Calculated properties

[rVV10] CaB2N4H16 (C2/m, No. 12), neutral native N interstitial, simulation box of 69 atoms: net μ_spin per cell = 1 μB, largest atomic spin magnetic moment = 0.091 μB
[PBEsol] ZnBa2Si2O7 (C2/c, No. 15), Rb incorporated on the Ba sublattice, 25% Rb doping: net μ_spin per cell = 0.999 μB, largest atomic spin magnetic moment = 0.127 μB
[r²SCAN] ZnCuF5 (C2/c, No. 15), neutral Zn vacancy, simulation box of 28 atoms (remark: not the ground state): net μ_spin per cell = 6 μB, largest atomic spin magnetic moment = 1.116 μB
[SCAN] CrK3O8 (I-42m, No. 121), neutral Li interstitial, simulation box of 24 atoms: net μ_spin per cell = 3 μB, largest atomic spin magnetic moment = 2.006 μB
[r²SCAN] GaCs3P2 (P2_1/c, No. 14), Si incorporated on the Ga sublattice (site 1 of 2), 1 out of 8: net μ_spin per cell = 1 μB, largest atomic spin magnetic moment = 0.146 μB
[PBEsol] MgAl2O4 (Cmcm), Te substituting for Al, 1 in 12: net μ_spin per cell = 1 μB
[r²SCAN] Gd2Ge2O7 (C2/m), neutral O vacancy (site 3 of 3), 33-atom cell: net μ_spin per cell = 42 μB, largest atomic spin magnetic moment = 6.752 μB
[r²SCAN] Ca2TiO4 (Fddd), neutral Ti-on-Ca antisite, 28-atom cell: net μ_spin per cell = 2 μB, largest atomic spin magnetic moment = 1.311 μB